Formula & Symmetry & System & Method & Remark & ΔE$_{sub}$ [eV] \\
\hline
In$_6$GaAs$_7$ & Cm & Se-for-As substitution (site 3 of 7), 1-in-21 replacement & r2SCAN+SOC & doubtful & -0.15 \\
RuNi$_3$Al$_4$ & Cmmm & Pt-for-Ru substitution, 1-in-4 replacement & SevenNet-l3i5 (machine-learned potential) & - & -0.17 \\
silver carbonate (Ag$_2$CO$_3$) & P$\bar{6}$ & Si-for-C substitution (site 1 of 3), 1-in-6 replacement & r2SCAN meta-GGA & doubtful & -2.09 \\
Cd$_5$HgS$_3$Se$_3$ & P3m1 & Al-for-Cd substitution (site 1 of 5), 1-in-15 replacement & N12 & doubtful: it includes the strain energy of another functional's geometry & 0.09 \\
Rh$_3$CuAl$_4$ & Pmmm & Ni-for-Cu substitution, 1-in-4 replacement & HSE06 hybrid DFT & - & -0.82 \\
211 MAX phase chromium aluminum carbide & - & Ir-for-Al substitution, 1-in-8 replacement & DFT (PBEsol) & doubtful: the cells may be in different spin or electronic states, so their differences needn't come from the stated change & 0.24 \\
ScZrAl & I4mm & Ta-for-Zr substitution, 1-in-9 replacement & rMS-RPBEl & doubtful: it includes the strain energy of another functional's geometry & 0.75 \\
wurtz-stannite Cu$_2$CdSiSe$_4$ & - & Ta-for-Cd substitution, 1-in-4 replacement & HSE06 hybrid DFT & - & 3.02 \\
Ba3NF3 & P21/m & Se substituting for N, 1 in 4 & r2SCAN meta-GGA & - & -1.83 \\
indium nitride (InN) & F$\bar{4}$3m & Br-for-N substitution, 1-in-16 replacement & optB88-vdW & doubtful: it includes the strain energy of another functional's geometry & 0.88 \\
Hf4C3O & Cmmm & N substituting for C (site 1 of 2), 1 in 12 & r2SCAN+D3(BJ)+SOC & doubtful: it includes the strain energy of another functional's geometry & -1.42 \\
ZrCuGa & P-6m2 & Sc substituting for Zr (site 1 of 2), 1 in 12 & HSE06 hybrid DFT & - & 0.00 \\
CaPdAuAg & I$\bar{4}$m2 & Cd-for-Au substitution, 1-in-8 replacement & PET-OMat-S (machine-learned potential) & - & 0.51 \\
cadmium sulphide (CdS) & Cm & Se-for-S substitution (site 4 of 6), 1-in-24 replacement & vdW-DF3-opt1 & doubtful: it includes the strain energy of another functional's geometry & 0.29 \\
HfZr$_2$Ti$_5$N$_4$ & Pmm2 & O-for-N substitution (next to 1 Hf and 5 Ti), 1-in-12 replacement & r2SCAN meta-GGA & - & -1.57 \\
Pd$_2$AuSe$_3$ & P$\bar{3}$m1 & Bi-for-Au substitution, 1-in-6 replacement & r2SCAN meta-GGA & - & -1.02 \\
V7Rh & Im-3m & Ir substituting for Rh, 1 in 4 & DFT (PBEsol) & - & -0.68 \\
TaWV$_2$S$_8$ & Pmm2 & Al-for-vanadium substitution (site 1 of 2), 1-in-4 replacement & rVV10 & - & 1.86 \\
LaScTl2Se4 & P2/m & Sn-on-Sc substitution, sublattice concentration 1/4 & DFT (PBEsol) & - & 3.46 \\
wadsleyite-type zinc silicate & - & Mn-for-Si substitution, 1-in-4 replacement & r2SCAN+rVV10 & - & 4.12 \\
La$_3$Sc$_2$Ge$_3$ & P6$_3$/mcm & Hf-for-Sc substitution, 1-in-8 replacement & HSE06 hybrid DFT & doubtful: it includes the strain energy of another functional's geometry & 0.80 \\
BaRh$_2$Zn$_2$ & I4/mmm & La-for-Ba substitution, 1-in-5 replacement & DFT (PBEsol) & - & -1.41 \\
MgYAu2 & P63/mmc & Cd substituting for Mg, 1 in 8 & mBEEF & doubtful: it includes the strain energy of another functional's geometry & 0.57 \\
ZrNbNO$_3$ & P2$_1$ & Hf-for-Zr substitution, 1-in-4 replacement & PET-OMat-S (machine-learned potential) & - & -0.31 \\